crystal  case  theory  remark  result
Si3Ge (P-4m2) with In on 1.04% of the Si sites (3.8×10²⁰ cm⁻³)  ordered alloy, periodic array of neutral dopants, site beside 2 Si and 2 Ge, at the undoped r2SCAN lattice, site symmetry mm2, no spin-orbit coupling  TASK on r²SCAN geometries  not checked against measurements; another form is close in energy, and other methods may prefer it  energy of the conduction valley at 0.33 of the way from Γ to Z relative to the band edge (undoped host) 0.254 eV; change on doping in the energy of the conduction valley at 0.33 of the way from Γ to Z relative to the band edge 0.003 eV
a-InGaZnO$_{4}$  O atom (bonded to 4 Zn; 3.02 Å from the defect) at an O vacancy (charge 0; the missing O was bonded to 3 In and 1 Zn; nearest metals In at 1.5 Å, In at 2.0 Å, In at 2.4 Å, Zn at 2.5 Å and Zn at 3.1 Å)  LAK on r²SCAN geometries  such values missed their lab check; a learned potential made the glass  quadrupole coupling C_Q of ¹⁷O 3.08 MHz